* K3WBr2Cl6 in C2/m: r2SCAN+U+rVV10 energy above hull 104 meV/atom, density 2.99 g/cm³
* K8PbTe6 in I-42m: r2SCAN+rVV10 states at the Fermi level per eV per atom of its element (Pb 6s) 0.33, states at the Fermi level per eV per atom of its element (Pb 6p) 0.015, states at the Fermi level per eV per atom of its element (Te 5s) 0.007, states at the Fermi level per eV per atom of its element (Te 5p) 0.48
* Na2BaSiO4 in I-42m: r²SCAN mean Bader charge (Na) 0.86 e, mean Bader charge (Ba) 1.58 e, mean Bader charge (Si) 3.29 e, mean Bader charge (O) -1.65 e
* Ba3Cu2Ga3 in C2/m: r²SCAN plasma frequency 3.00 eV, rms Fermi velocity 3.87 ×10⁵ m/s, resistivity times mean free path 22.8 ×10⁻¹⁶ Ω m², lowest plasma frequency 2.23 eV, highest plasma frequency 3.71 eV, resistivity times mean free path along best axis 15.8 ×10⁻¹⁶ Ω m²
* FeGe2 (iron digermanide) in P4_2/mnm: r²SCAN nearest neighbours (Fe–Ge) 2.30 Å
* C36H29N3O8 in P1: r2SCAN+rVV10 electrons per atom (filled shells, C 2p) 2.7, band centre from the valence band top (filled shells, C 2p) -4.80 eV, electrons per atom (filled shells, H 1s) 0.7, band centre from the valence band top (filled shells, H 1s) -5.15 eV, electrons per atom (filled shells, O 2p) 4.5, band centre from the valence band top (filled shells, O 2p) -3.56 eV
* HfCr2Ga4 in I4/mmm: r²SCAN net moment 0.00 μB per atom
* Sc2HfPt3 in Immm: r²SCAN resistivity times mean free path along worst axis 36.7 ×10⁻¹⁶ Ω m²
* HfTa4Fe5 in P4/mmm: r²SCAN site moments (Hf) -0.30 μB
* V(C4O4)F·2H2O in P2_1/c: r2SCAN+U+rVV10 shifted to the HSE06 gap refractive index at long wavelengths 1.79, electronic permittivity 3.22, refractive index at 589 nm 1.85, birefringence at long wavelengths 0.432, birefringence at 589 nm 0.500, Abbe number 18
* OsC6N4H8Cl4 in P-1: r2SCAN+rVV10 distance to the next valence band of its spin 0.39 eV
* Ca3EuBi2O in I4mm: HSE calculated band gap 1.11 eV